Simulation summary

Calculations on InCuBaF₇ (No. 15) with r²SCAN yield a mean Ba on-site force constant of 92 N/m, a mean Cu on-site force constant of 254 N/m, a mean In on-site force constant of 346 N/m and a mean F on-site force constant of 109 N/m.
With r²SCAN, we obtain for PtNa₂TeO₆ (No. 163) a F_vib(50 K) of 68 meV atom⁻¹, a F_vib(100 K) of 67 meV atom⁻¹, a F_vib(200 K) of 58 meV atom⁻¹, a F_vib(298 K) of 43 meV atom⁻¹, a F_vib(600 K) of -41 meV atom⁻¹ and a F_vib(1000 K) of -207 meV atom⁻¹.
Calculations on electron transport in ScY₂LaSe₆ (No. 146) with r2SCAN+SOC yield a largest ratio of power factor to scattering time at room temperature of 17 ×10¹⁰ W/(m K² s), a largest ratio of power factor to scattering time at 600 K of 32 ×10¹⁰ W/(m K² s) and a largest ratio of power factor to scattering time at 900 K of 37 ×10¹⁰ W/(m K² s).
Calculations on holes in the valence band of ordered In₀.₅Al₀.₅P (No. 115) with HSE06+SOC yield a S at carrier concentration 1e+18 cm⁻³ and T = 600 K of 599 uV/K, a S at carrier concentration 1e+19 cm⁻³ and T = 600 K of 403 uV/K, a S at carrier concentration 1e+20 cm⁻³ and T = 600 K of 220 uV/K and a S at carrier concentration 1e+21 cm⁻³ and T = 600 K of 96 uV/K.
Calculations on CuBa₂O₂I (No. 11) with r2SCAN+rVV10 and r2SCAN yield a ν of the strongest IR band of 305 cm-1, an intensity of the strongest IR band of 285 km/mol, a combined IR intensity of all vibrational modes of 1952 km/mol and a maximum polar-mode LO frequency ω_LO of 668 cm-1.
With r²SCAN, we obtain for Cs2SnAs2O6 (P-3m1) (at 600 K) an intragrain lattice thermal conductivity along a for a grain size of 100 nm of 1.6 W/(m K), a lattice thermal conductivity along the b axis within a single 100 nm grain of 1.6 W/(m K) and an intragranular κ_lat along the c axis (grain size 100 nm) of 0.34 W/(m K).
Calculations on LiCs₂AsO₄ (No. 36) with r²SCAN yield a refractive index n_a (E ∥ a) of 1.664, a refractive index n_b (E ∥ b) of 1.656 and a n (E ∥ c) of 1.657.
With r2SCAN+rVV10, we obtain for 6H-CdI₂ (No. 164) a frequency of the highest phonon mode of 150 cm-1, a mean phonon frequency of 80 cm-1, a θ_D (from mean phonon frequency) of 153 K, a maximum phonon gap of 0 cm-1, a zero-point energy correction of 14.8 meV atom⁻¹ and a specific heat at constant volume at 298 K of 0.201 J/(g K). When CdI2 (CdI2 type, P-3m1) is measured, the Debye temperature is 123.7 K (298 K, from elastic constants, Hill average from single-crystal constants, Brillouin scattering).
Calculations on W₂AlMnO₈ (No. 7) with r2SCAN+U and HSE06 yield a max. thickness-shear k² of 1.2 %, a largest effective transverse piezoelectric coefficient of a clamped film of 0.37 C m⁻² and a highest figure of merit for piezoelectric energy harvesting of 0.82 GPa.
With r²SCAN, we obtain for Cu3VO6 (Cmc21) a root mean square displacement (RMSD) of Cu along the crystallographic a axis at 298 K of 0.074 Å, a r.m.s. amplitude of vibration of copper parallel to the b axis at 298 K of 0.131 Å, an rms displacement of Cu along c at 298 K of 0.109 Å, a root mean square displacement (RMSD) of V along the crystallographic a axis at 298 K of 0.083 Å, a r.m.s. amplitude of vibration of vanadium parallel to the b axis at 298 K of 0.089 Å and an rms displacement of V along c at 298 K of 0.082 Å.
Calculations on electrons in Cu2B2SeS3 (C2) with HSE06+SOC yield a S at carrier concentration 1e+18 cm⁻³ and T = 600 K of -489 uV/K, a S at carrier concentration 1e+19 cm⁻³ and T = 600 K of -296 uV/K, a S at carrier concentration 1e+20 cm⁻³ and T = 600 K of -144 uV/K and a S at carrier concentration 1e+21 cm⁻³ and T = 600 K of -62 uV/K.
Calculations on RbHSeO₄ (No. 1) with r²SCAN yield a refractive index n for polarisation along θ = 90° from z, φ = 92° from x of 1.514, a refractive index n for polarisation along θ = 6° from z, φ = −2° from x of 1.530 and a refractive index n for polarisation along θ = 84° from z, φ = −178° from x of 1.573.
Calculations on CuPt-ordered InGaP2 (R3m) with r²SCAN yield a Δa/a_0 in percent at a ΔV/V_0 of 1% of 0.35 and a percent change in lattice parameter c per 1% change in volume of 0.30.
Calculations on rhombohedral FeBiO₃ with r2SCAN+U yield a mean linear thermal expansivity at 1000 K of 10.1 ppm/°C and a mean linear thermal expansivity at 1300 K of 10.2 ppm/°C.
With r²SCAN, we obtain for Y2PS (R-3m) a resistivity ρ_a at room temperature of 14 μΩ cm and a ρ_c(300 K) of 16 μΩ cm.
With r²SCAN, we obtain for the Ge 3d photoelectron line of Sr₃GeO (No. 62) (reference: germanium, in space group 227) an electron binding energy with the valence band edge E_v taken as zero of 27.94 eV, a BE shift of -1.42 eV, an initial-state CLS of -1.47 eV and a screening contribution to ΔE_B of 0.06 eV.
With r²SCAN, we obtain for Mo₅Si₃ (No. 193) a temperature coefficient of resistivity at room temperature of 0.38 % per K, a resistivity ρ at T = 77 K of 9.8 μΩ cm, a ρ_wire (8 nm, 300 K, best of three axes) of 57 μΩ cm, a current-weighted carrier mean free path ℓ (300 K) of 2.0 nm, a Drude scattering time τ at room temperature of 6.2 fs and a Wiedemann–Franz estimate of κ_e at room temperature of 10 W/(m K).
With r²SCAN, we obtain for calcite LuBO₃ (No. 167) (at 300 K) a phononic part of the thermal conductivity of 8.9 W/(m K), a lattice thermal conductivity without isotope scattering of 9.0 W/(m K), a phonon thermal conductivity κ_ph in grains of size 100 nm of 5.3 W/(m K), a lattice thermal diffusivity α_L of 3.7 mm²/s, a constant-volume heat capacity of 2.40 MJ/(m³ K) and an anharmonic phonon line width in % of frequency (heat-capacity-weighted average) of 1.7.
With r2SCAN+rVV10, we obtain for AgIrCl6 (C2) (at 300 K) a median mean free path (MFP) of heat-conducting phonons of 14 nm, a median group speed of heat-conducting phonon modes of 1.4 km s⁻¹ and a κ-weighted median phonon relaxation time of 8.8 ps.
Calculations on WNa₃KO₅ (No. 12) with r²SCAN yield a K RMS displacement per axis at 0 K of 0.061 Å, a Na RMS displacement per axis at 0 K of 0.063 Å, a W RMS displacement per axis at 0 K of 0.030 Å and an O RMS displacement per axis at 0 K of 0.060 Å.
With r²SCAN, we obtain for Lu₂O₄ (No. 12) (at 600 K) a cubic-to-harmonic force ratio in percent at classical thermal displacements of 25, a percent of heat-carrying phonon scattering due to four-phonon processes of 6 and a percentage of lattice thermal conductivity from wave-like tunnelling of 3.
With r²SCAN, we obtain for BaGaBO₃F₂ (No. 176) a frequency of the highest phonon mode of 1370 cm-1, a highest LO phonon frequency at Γ of 1370 cm-1, a mean phonon frequency of 419 cm-1, a θ_D (from mean phonon frequency) of 804 K, a maximum phonon gap of 301 cm-1 and a zero-point energy correction of 77.9 meV atom⁻¹.
Calculations on ordered Mg₀.₅Zn₀.₅O (No. 33) with r²SCAN (remark: signs depend on the cell's orientation) yield a SHG coefficient d33 of 5.63 pm/V, a SHG coefficient d31 of -1.70 pm/V and a SHG coefficient d32 of -1.70 pm/V.
Calculations on electron transport in orthorhombic Sr₂Si with HSE06+SOC yield a largest ratio of power factor to scattering time at room temperature of 7.4 ×10¹⁰ W/(m K² s), a largest ratio of power factor to scattering time at 600 K of 24 ×10¹⁰ W/(m K² s) and a largest ratio of power factor to scattering time at 900 K of 40 ×10¹⁰ W/(m K² s).